Formula & Space group & Case & expt. & Theory & Computed band gap [eV] \\
\hline
Zn$_{6}$SeTe$_{5}$ & P3m1 & - & - & PBEsol & 0.68 \\
AlN & F-43m & -3% uniaxial strain along [110] & unstrained AlN (zinc blende, F-43m): band gap 5.34 eV (indirect) & evGW0@r²SCAN & 5.02 \\
sodium lanthanum telluride (NaLaTe$_{2}$) & R$\bar{3}$m & - & - & optB88-vdW & 1.45 \\
1T-VTe2 & P-3m1 & - & - & HSEsol & 0.00 \\
Zn$_{2}$Al$_{3}$ intermetallic & R$\bar{3}$m & - & - & HISS & 0.00 \\
CuAgIn$_{4}$ intermetallic & P4/mmm & - & - & HSEsol & 0.00 \\
WNb$_{3}$C$_{2}$N$_{2}$ & Pmm2 & - & - & HSE06 & 0.00 \\
CdY$_{2}$Ag intermetallic & P4/mmm & keeping the MgY$_{2}$Ag lattice & - & HSE06 & 0.00 \\
Y$_{3}$Ru$_{2}$Zn intermetallic & P4/mmm & - & - & HSE06 & 0.00 \\
hafnium titanium tantalum nitride (HfTiTaN$_{3}$) & I4mm & - & - & PBEsol+DMFT & 0.00 \\
CaN$_{2}$Cl$_{2}$ & C2/m & under biaxial strain of +0.8% in the (001) plane & - & DD-r²SCANH & 10.07 \\
LiCsTeCl$_{6}$ & P312 & - & - & HSE06 & 3.92 \\
AlZnAsO & Pca2$_{1}$ & - & - & DD-r²SCANH & 1.81 \\
ScAlN2 & R3m & +2% uniaxial strain along [0001] & - & optB88-vdW & 3.09 \\
Ta$_{2}$NbIn intermetallic & P4/mmm & keeping the Zr$_{2}$NbIn lattice & - & LDA & 0.00 \\
TiHfN$_{2}$O & I4mm & - & - & r²SCAN0+SOC & 3.12 \\